amorphous indium gallium zinc oxide with an atomic ratio of In:Ga:Zn = 1:2:1, O atom (bonded to 1 In, 2 Ga and 1 Zn; 3.68 Å from the defect) at interstitial H (charge -1; as H on metal; nearest metals Ga at 1.5 Å, Ga at 2.6 Å, Ga at 2.8 Å, Ga at 3.4 Å and Zn at 3.4 Å) by r²SCAN (remark: not checked against measurements; a learned potential made the glass; usually not the lowest form at this charge; includes a lasting rearrangement of the glass; without the cell's charged background, about 0.2 eV higher per unit of positive charge; with the core hole its sign may differ) -> initial-state O 1s binding-energy shift (relative to its element's mean in the defect-free film) -0.49 eV, initial-state O 1s binding-energy shift (relative to the same atom without the defect) -0.09 eV
Ge, Pt_i defect, neutral by r2SCAN + T-matrix (remark: not checked against measurements) -> lowest resonant phonon-scattering frequency (sharp or broad, from the scattering phase shifts) 1.2 THz
non-crystalline HfO2 carrying 6.7 OH per nm² of surface, Ti atom (bonded to 4 I, and to 2 O of the surface) of intact adsorbed TiI4, coverage 0.84 per nm² by PBEsol ΔSCF on r2SCAN+rVV10 geometries (remark: not checked against measurements; one small patch, and a learned potential made the glass; less sure, as electrons probably drifted into a level that the hole pulls down; less sure for a transition metal in a compound) -> core-level Ti 2p3/2 binding-energy shift (relative to Ti bonded to 4 I in gaseous titanium tetraiodide) -1.41 eV
V_O near the orthorhombic HfO2(100)/amorphous SiO2 interface, 4.5 Å into the orthorhombic HfO2 from interface 2, at a site bonded to 3 Hf by TASK (remark: one site in one model; the same calculation in HSE06 missed its lab check) -> transition level above valence band of orthorhombic HfO2 (+2/+1) 3.10 eV, transition level above valence band of orthorhombic HfO2 (+1/0) 3.70 eV, transition level above valence band of orthorhombic HfO2 (0/-2) 4.95 eV